Calculated properties

Formula & Space group & System & Theory & Remark & Result \\
\hline
gaseous SiHFBr2 & - & name: dibromofluorosilane & binary-encounter-Bethe (BEB) theory on Hartree-Fock orbitals with an ωB97M-V threshold & not checked against measurements & total electron ionization cross section at 12 eV 0.124 Å²; total electron ionization cross section at 15 eV 1.51 Å²; total electron ionization cross section at 20 eV 4.13 Å²; total electron ionization cross section at 30 eV 7.71 Å²; total electron ionization cross section at 50 eV 10.5 Å²; total electron ionization cross section at 70 eV 11.0 Å² \\
amorphous InGaZnO4 & - & O atom (of a hydroxyl; neighbours In at 2.15 Å (which has 6 O), In at 2.25 Å (6 O), In at 2.51 Å (6 O); H at 0.991 Å; 0.99 Å from the defect) at interstitial H (charge +1; as a hydroxyl; nearest metals In at 2.5 Å, In at 2.7 Å, Ga at 2.7 Å, Ga at 2.9 Å and In at 3.1 Å) & LAK on r2SCAN geometries & such values missed their lab check; a learned potential made the glass & ¹⁷O C_Q -5.05 MHz; η (EFG) 0.48 \\
the gas-phase dissociative ionization e⁻ + TaCl2Br2 → TaClBr2 + Cl⁺ + 2 e⁻ & - & - & PBE0-D3(BJ)//ωB97X-D3(BJ) & not checked against measurements; a ground state's spin is unsure & thermodynamic energy threshold E$_{thr}$ at 0 K 17.44 eV \\
bare W(110) & - & Si atom (in Cl2Si; bonded to 2 Cl, and to 4 W of the surface) of reacted Si2Cl6 (split into ClSi (on W), Cl2Si (on W) and 3 × Cl (on W)), coverage 0.88 per nm² & r2SCAN ΔSCF on r2SCAN+rVV10 geometries & its lab check passed, but had no case like this; other products may be lower & Si 2p3/2 core-level binding energy (CLBE, Fermi-level reference, aligned to one measured peak) 100.15 eV \\
a free-standing (101) film of 6 cation layers cut from tetragonal (P42/nmc) ZrO2 & - & indexed on a 3.6 × 3.6 × 5.2 Å cell, bare, doped with 2 Y for Zr and 1 O vacancy per 45 Å² cell, dopants in the second cation layer & r2SCAN on r2SCAN+rVV10 geometries & not checked against measurements & dissolution energy of bixbyite Y$_{2}$O$_{3}$ with displaced host cations forming monoclinic ZrO$_{2}$ -0.564 eV per Y; vacuum-level offset of the doped film minus that of the undoped film (dopant-side face relative to the opposite face) -1.03 eV \\
reaction Ru(chd)* → Ru(cyclo[CH2CHCHCHCHCH])* + H* on Ru(10-15) & - & chd: 1,3-cyclohexadiene & harmonic transition-state theory on RPBE//rev-vdW-DF2 & - & base-10 logarithm of the forward reaction rate constant in s⁻¹ at 200 °C 10.4; base-10 logarithm of the forward reaction rate constant in s⁻¹ at 300 °C 10.8; base-10 logarithm of the forward reaction rate constant in s⁻¹ at 400 °C 11.1; base-10 logarithm of the per-site reverse rate constant in s⁻¹ at 300 °C and unit coverages 6.3 \\
splitting of a free MoO$_{2}$(NH$_{2}$) molecule into neutral MoO(NH$_{2}$) and O fragments & - & - & B2GP-PLYP-D3(BJ)//ωB97X-D3(BJ) & not checked against measurements & D_0 6.80 eV \\
the aqueous cleavage of the Si-O bond of Si(OH)3-OSiH3 (a cluster model of SiO2) by water & - & no further explicit waters, etchant at 1 mol/L, associative path & ωB97M-V/SMD//B3LYP-D4 & this method missed its lab check & free energy of the pre-reaction complex with respect to the isolated reactants at 25 °C 8.9 kJ/mol; Gibbs free energy of the first transition state (Si-O bond formation) relative to the separated reactants at 25 °C 101.3 kJ/mol; ΔG$_{IM}$ relative to the sum of the isolated reactants (adduct intermediate, T = 25 °C) 96.8 kJ/mol; Gibbs energy of the Si–O cleavage/H-transfer transition state TS2 at 25 °C relative to the reactants at infinite separation 143.0 kJ/mol; ΔG of the product complex vs. separated reactants (25 °C) 29.6 kJ/mol \\
3C-SiC & F-43m & F on C's site, charge +3 & HSE06 (partly with r2SCAN force constants) + T-matrix & not checked against measurements; the defect's scattering is probably a little low; a weak resonance can come from the cell's size; rough, as a distortion around the defect is nearly unstable & phonon frequency at the scattering resonance 3.6 THz \\
titanium disilicide & Fddd, orthorhombic & interstitial S atom (S$_\text{i}$), with a the shortest axis and c the longest & RPBE & not checked against measurements; a host atom left its site as it relaxed & E$_{f}$ − E$_{f}$,min for S sites, Ti-rich limit bounded by zero native defect formation energy 3.64 eV; E$_{f}$ − E$_{f}$,min for S sites, Si-rich limit bounded by zero native defect formation energy 1.96 eV; E$_{f}$ − E$_{f}$,min for S sites at mid-range chemical potentials 2.80 eV \\
amorphous HfO2 with 6.7 F per nm² & - & surface Hf atom (bonded to 4 O and 2 F; 3.4 Å below the surface's top heavy atom) & r2SCAN on r2SCAN+rVV10 geometries & one small patch, and a learned potential made the glass; the surface is metastable, as it has a lower form & Bader charge on Hf in the ground state 2.65 e; final-state partial charge on Hf from Bader analysis, including the charge of the core hole 2.81 e \\
amorphous ternary oxide containing indium and zinc in a mole ratio of 1 to 2 & - & O atom (neighbours Zn at 1.95 Å (which has 4 O), Zn at 1.99 Å (4 O), Zn at 2.06 Å (4 O), In at 2.22 Å (4 O); 2.88 Å from the defect) at an O vacancy holding one H (charge 0; as H on metal; the missing O was bonded to 1 In and 3 Zn; nearest metals In at 1.9 Å, Zn at 1.9 Å, In at 2.4 Å, In at 2.6 Å and Zn at 3.2 Å) & r2SCAN & not checked against measurements; a learned potential made the glass; it may ionize in a larger cell; this form is never the stable one in HSE06 & A$_{iso}$(¹⁷O) -45.9 MHz; principal value of A(¹⁷O) with the smallest magnitude -36.4 MHz; intermediate-magnitude ¹⁷O A-tensor principal component -36.6 MHz; ¹⁷O HFC tensor principal value of greatest magnitude -64.7 MHz \\
gas-phase dissociative electron attachment e⁻ + SnH3(OiPr) → SnH2(OiPr) + H⁻ & - & - & r2SCAN-D4//ωB97X-D3(BJ) & not checked against measurements & thermodynamic energy threshold E$_{thr}$ at 0 K 2.29 eV \\
reaction Al(EtCp)(CH3)2* → Al(CH3)2* + (EtCp)* on Al/Ir-terminated IrAl(110) & - & - & harmonic transition-state theory on r2SCAN+rVV10//rev-vdW-DF2 & the same calculation in rev-vdW-DF2 missed its lab check on barriers & base-10 logarithm of the forward reaction rate constant in s⁻¹ at 200 °C 5.3; base-10 logarithm of the forward reaction rate constant in s⁻¹ at 300 °C 6.8; base-10 logarithm of the forward reaction rate constant in s⁻¹ at 400 °C 7.8; base-10 logarithm of the per-site reverse rate constant in s⁻¹ at 300 °C and unit coverages 7.3; log10 of the reaction probability per gas-surface collision at 300 °C 0.0 \\
gas-phase dissociative ionization e⁻ + GeMeBr3 → GeBr3 + CH3⁺ + 2 e⁻ & - & - & ωB97M-V//ωB97X-D3(BJ) & not checked against measurements & thermodynamic energy threshold E$_{thr}$ at 0 K 12.91 eV \\
MoCl⁻ formation by electron attachment to gas-phase MoClI with loss of a neutral iodine atom & - & - & CCSD(T)//ωB97X-D3(BJ) & not checked against measurements; a ground state's spin is unsure & thermodynamic energy threshold E$_{thr}$ at 0 K 1.40 eV \\
an adlayer of CH3O on Si-terminated TiSi(210) (axes b < c < a) & - & 0.97 nm² cell & RPBE//rev-vdW-DF2 & not checked against measurements; the surface itself rearranges; at best metastable in rev-vdW-DF2; may be far too high, as forms that rebuild the surface were set aside & mean formation energy per adsorbate at 14.4 per nm², referenced to CH$_{4}$(g), H$_{2}$O(g) and H$_{2}$(g) 2.32 eV \\
amorphous Ga2O3 & - & Ga atom (bonded to 5 O; to 4 O without the defect; 3.61 Å from the defect) at interstitial H (charge -1; as a hydroxyl; nearest metals Ga at 2.4 Å, Ga at 2.4 Å, Ga at 2.8 Å, Ga at 3.0 Å and Ga at 3.3 Å) & r2SCAN & such values missed their lab check; a learned potential made the glass; metals trap two of the electrons, and in HSE06 such forms are almost never as stable as charge +1; includes a lasting rearrangement of the glass & C_Q(⁷¹Ga) 12.5 MHz; η (EFG) 0.58 \\
single interstitial Mo atom in a-SiBCN:H with 8% H & - & charge 0, mean over cells' lowest sites & r2SCAN+rVV10 on r2SCAN geometries & not checked against measurements; the glass is a bond-switching model; the guest binds to a flaw of the glass in some cells; the glass settled further in some cells & solution energy with respect to elemental bulk Mo 0.38 eV; solution energy with a gas-phase Mo atom as reference -5.61 eV \\
Mg_In + H near the interface of amorphous HfO$_{2}$ on amorphous In$_{3}$GaZn$_{2}$O$_{8}$ & - & 3.2 Å into the amorphous In3GaZn2O8 from interface 1 & TASK & one site in one model; shallow levels aren't counted & thermodynamically stable charge state for all Fermi levels in the gap of amorphous In$_{3}$GaZn$_{2}$O$_{8}$ 0.00 e \\
the gas-phase dissociation SnMe(OMe)3 → Sn(OMe)3 + CH3 & - & - & r2SCAN-D4//ωB97X-D3(BJ) & not checked against measurements & D_0 2.48 eV \\
amorphous SiO2 with 4.1 OH per nm² & - & band of the Si-O stretch of OH bonded to Si (mixed with the motion of the slab's own bonds; 2 modes per cell) at the reacting site after the step O-H* + O-SiMe2(NMe2)* → (O)2SiMe2* + HNMe2 (earlier: SiMe2(NMe2)2 binds at O-H and loses NMe2 as HNMe2), 1.5 nm² cell & r2SCAN+rVV10 & one small patch, and a learned potential made the glass; the product may have lower forms & average length of the stretching bonds 1.611 Å; longitudinal Cartesian force constant between the bonded atoms 29.6 eV/Å²; contribution of the assigned motion to the band 54 % \\
wurtzite Al0.75Sc0.25N with Ga on 16.7% of the cation sites & - & (0001) film at +3% biaxial strain, one quasi-random Al28Sc12Ga8N48 cell, lowest unconstrained path found for polarization reversal in 48 formula units & r2SCAN & not checked against measurements & barrier height for polarization switching 59.0 meV per formula unit \\
gas-phase dissociative electron attachment e⁻ + AlMe3(OH2) → AlMe2(OH2) + CH3⁻ & - & - & ωB97M-V//ωB97X-D3(BJ) & not checked against measurements & thermodynamic energy threshold E$_{thr}$ at 0 K 3.74 eV \\
gaseous Ti(C5Me5)⁻ & - & triplet, anion of: (pentamethylcyclopentadienyl)titanium & r2SCAN-D4//ωB97X-D3(BJ) & the singlet is spin-contaminated, so the true gap is probably about twice this; a ground state's spin is unsure & S–T gap E$_{singlet}$ − E$_{triplet}$ (without ZPVE) 0.23 eV \\
gas-phase ligand exchange MoH2Cp2 + SiH2Cl2 → MoHCp2Cl + SiH3Cl & - & - & PW6B95-D3(BJ)//ωB97X-D3(BJ) & not checked against measurements & activation enthalpy ΔH‡ at 298 K for the singlet pathway from isolated reactants 116.7 kJ/mol \\
Si-substituted Pca2₁ HfO$_{2}$, 6.25% of cation sites & - & (111) film at +2% biaxial strain, one quasi-random Hf30Si2O64 cell, uniform polarization reversal through the tetragonal structure & PBEsol & not checked against measurements; the polar phase is strongly distorted; the tetragonal structure is distorted & barrier height for polarization switching 15.5 meV per formula unit; ΔE between final and initial polarization states, E$_{final}$ − E$_{initial}$, with dopants kept on their original sites 5.6 meV per formula unit; spontaneous polarization P$_{s}$ (half the switched charge along c) 34.5 μC/cm² \\
asymmetric 87° grain boundary (1 -1 4)/(-1 1 -1) in L10 TiAl & - & - & RPBE & not checked against measurements; sensitive to the k-points & GB energy 1.16 J m⁻² \\
dissociation of gaseous Hf(OH)$_{4}$ into Hf(OH)$_{3}$ and OH & - & - & ωB97M-V//ωB97X-D3(BJ) & not checked against measurements & D_0 5.66 eV \\
aqueous-phase scission of the aluminum–antimony bond in Al(OH)$_{2}$(H$_{2}$O)-SbH$_{2}$ (a molecular model for AlSb) by HF & - & 3 further explicit waters, etchant at 1 mol/L, a path on which the metal first binds the new group & ωB97M-V/C-PCM//B3LYP-D4 & this method missed its lab check; includes the metal's uptake of water; the metal may hold too few waters & ΔG of the product complex vs. separated reactants (25 °C) -108.9 kJ/mol \\
a-SiO$_{2}$ with OH:Si = 1:6 (Si$_{36}$O$_{75}$H$_{6}$ cell) & - & one Xe atom, at one cell's bottleneck, in a ring of 10 Si and 10 O atoms, centred 2.01 Å from the nearest atom of the undisturbed glass, closest contact Xe to O 2.88 Å, at the transition state & r2SCAN+rVV10 & the glass is a bond-switching model & Xe Bader charge 0.06 e; max. glass-atom displacement 2.36 Å; E$_{strain}$ (glass) 1.25 eV \\
amorphous phase of In-Ga-Zn-O with 1:3:2 cation stoichiometry & - & O vacancy (charge +1; the missing O was bonded to 2 In and 2 Zn; nearest metals In at 1.9 Å, In at 2.3 Å, Zn at 2.3 Å, Zn at 2.4 Å and Zn at 3.4 Å) & HSE06 on r2SCAN geometries & not checked against measurements; a learned potential made the glass; this form is never the stable one in HSE06 & square root of the second central moment of the full EPR spectrum due to In, Ga and H hyperfine interactions 407.7 mT; standard deviation σ of the entire In, Ga and H hyperfine pattern in ESR after removing the nucleus with the largest contribution 50.3 mT; effective fraction of the ~170-atom cell over which the spin is delocalised (participation ratio) 0.041 \\